Computed values

1. amorphous SiO2 with 4.1 OH per nm², reaction O-H* + CoCp2 → O-Co(C5H5)* + CpH (CoCp2 = bis(cyclopentadienyl)cobalt) at a full inhibitor layer of bis(dimethylamino)dimethylsilane (bound by SiMe2(NMe2)2 + H* → SiC4H12N* + C2H7N; 2.1 per nm²), 1.45 nm² cell, gas at 10 Pa: transition-state theory on optB88-vdW//r2SCAN+rVV10 (remark: not checked against measurements; one patch of a glass that a learned potential made; the slab has a lower form; with estimated vibrations) log10 of the net turnover frequency in s⁻¹ at 150 °C, neglecting competing reactions -20.0, log10 of the net turnover frequency in s⁻¹ at 250 °C, neglecting competing reactions -16.4, log10 of the net turnover frequency in s⁻¹ at 350 °C, neglecting competing reactions -13.9
2. an O vacancy holding one H in amorphous InGaZnO4, charge +1, with H bonded to Ga at 1.67 Å, In at 2.23 Å, and 2.58 Å from the nearest O: DFT-r2SCAN (remark: a learned potential made the glass; this method's wavenumbers just missed their lab check) highest harmonic wavenumber of H 1438 cm^-1, Bader charge of H -0.48 e